Calculated properties

Ru(0001) (clean surface), reaction CoCp(CO)2 → CoCp(CO)2* (between the inhibitors; CoCp(CO)2 = dicarbonyl(cyclopentadienyl)cobalt) at a full inhibitor layer of bis(dimethylamino)dimethylsilane (bound by SiMe2(NMe2)2 → SiC6H17N2* + ½ H2; 1.9 per nm²), cell footprint 1.57 nm²; rev-vdW-DF2//r²SCAN+rVV10 (remark: not checked against measurements; the inhibitors move aside, over an unknown barrier); reaction energy (from the separated reactants to the adsorbed products) -1.50 eV